Computed values

1. HfCoNiSi2 in I-4m2, neutral Hf vacancy, 25-atom cell: DFT-PBE average DOS within approximately ±0.4 eV of the Fermi level 0.640 states/eV per atom